Computed values

At the hybrid DFT (HSE06) level, SnSi₂ (I4̄m2) shows a calculated minimum direct band gap of 0.868 eV. According to TM, Zr₂NbAu (P4/mmm) has a near-Fermi-level density of states (DOS, window half-width ≈ 0.2 eV) of 1.032 states/eV per atom. At the Stillinger-Weber (force field) level, Zn2Cd2SSeTe2 (Fmm2) shows a polycrystalline shear wave velocity of 2.217 km/s and a Debye temperature from elastic constants of 245.2 K. According to PBEsol+D3(BJ), RbLiHgTe₂ (I4̄m2) (remark: doubtful: it includes the strain energy of another functional's geometry) has an E_form of -0.73 eV per atom. At the rVV10 level, HfZr₄S₁₀ (C2/m) shows a calculated minimum direct band gap of 0.942 eV. At the DFT (r2SCAN) level, Cs₂KInBr₄ (P2/m) (at a pressure of 3 GPa) shows a mean clamped-ion dielectric constant of 3.276 and a static refractive index n(0) averaged over directions of 1.810. According to HISS+SOC, BaPbSO₆ (P312) has an elastic constant C33 of 130.4 GPa, an elastic constant C44 of 36.26 GPa, a Poisson's ratio from the Hill-averaged bulk and shear moduli of 0.328, a longitudinal sound speed in the polycrystalline material of 5.244 km/s, a polycrystalline shear wave velocity of 2.655 km/s and a Debye temperature from elastic constants of 365.8 K. At the RS-DDH level, weberite-type La3TaO7 (Cmcm) (+0.5% uniaxial strain along [100]) shows a calculated band gap E_g of 5.58 eV. Experimentally, unstrained La3TaO7 (orthorhombic weberite, Cmcm) has a band gap of 4.6 eV. At the DFT (PBEsol) level, Ba₄SeTe₃ (Cmmm) shows a lowest optical phonon frequency at Γ (imaginary shown as negative) of 42.64 cm^-1, a mean clamped-ion dielectric constant of 6.105, an orientation-averaged phonon thermal conductivity at room temperature of 4.102 W/(m K), a lattice thermal conductivity (κ_xx + κ_yy + κ_zz)/3 at room temperature with one isotope per element of 4.157 W/(m K) and a static refractive index n(0) averaged over directions of 2.471. According to DD-r2SCANH, K₂LiScI₂Br₄ (I4/m) ((110) biaxial strain, ε = +1.5%) has a calculated minimum direct band gap of 5.516 eV. At the AM05 level, LaCu₂BiO₂Se₂ (P4mm) shows a V/N of 17.2 A^3/atom. At the HSE12 level, NbNi₂ (Fd3̄m) shows a near-Fermi-level density of states (DOS, window half-width ≈ 0.2 eV) of 1.300 states/eV per atom. At the DFT (r2SCAN) level, CuAg₂VTe₄ (P4̄2m) shows a polycrystalline shear wave velocity of 1.398 km/s and a Debye temperature from elastic constants of 149.2 K. At the DFT (PBEsol) level, NaLi₂Sb (Fm3̄m) shows a mean clamped-ion dielectric constant of 9.069, a static refractive index n(0) averaged over directions of 3.012 and a n_e − n_o of 0.000. At the r2SCAN+D3(BJ) level, AlTe (Fmm2) shows a lattice parameter along the a axis of 4.087 angstrom, a b-axis lattice constant of 17.62 angstrom, a length of lattice vector c of 7.038 angstrom, a density ρ of 4.052 g/cc and a mean distance to the closest neighbouring atom of 2.612 angstrom. According to WC, Sc2TeSe (P-6m2) (+1.5% uniaxial strain along [0001]) has a near-Fermi-level density of states (DOS, window half-width ≈ 0.2 eV) of 0.748 states/eV per atom and a ⟨v_F⟩ of 2.850 10⁵ m/s. At the hybrid DFT (HSE06) level, YAgSe2 (C2) shows a calculated minimum direct band gap of 2.941 eV. According to hybrid DFT (HSE06), Ba₂LaTaO₆ (C2/m) (at a pressure of 10 GPa) has a V/N of 15.1 A^3/atom. According to DFT (r2SCAN), Sr₂HfO₄ (Pbam) has an E_form of -3.41 eV per atom. According to DFT (PBEsol), Ba₃Sr₃As₂PBr₃ (Cm) (remark: without LO-TO splitting) has a highest Γ-point phonon frequency of 215 cm^-1. At the DFT (r2SCAN) level, Zn4SSe3 (P3m1) (at 6 GPa) (remark: without LO-TO splitting) shows a highest Γ-point phonon frequency of 348 cm^-1. At the PET-OMat-S (machine-learned potential) level, CaAgGaAl2 (I4mm) shows an elastic constant C44 of 39.83 GPa, a Poisson's ratio from the Hill-averaged bulk and shear moduli of 0.277, a longitudinal sound speed in the polycrystalline material of 4.944 km/s, a polycrystalline shear wave velocity of 2.748 km/s and a Debye temperature from elastic constants of 333.6 K. According to DFT (PBEsol), Hf₅Si (R32) (constrained to the Ti₅Si lattice) has a lowest optical phonon frequency at Γ (imaginary shown as negative) of 79.49 cm^-1. At the DFT (PBEsol) level, BaRh3B2 (P6/mmm) shows a lowest optical phonon frequency at Γ (imaginary shown as negative) of 84.31 cm^-1, a phonon contribution to the basal-plane electrical resistivity at room temperature of 22.11 μΩ-cm, a 300 K lattice-scattering resistivity along c of 13.41 μΩ-cm, an EPC constant λ of 0.222 and an electronic MFP λ_e (T = 300 K) of 11.70 nm.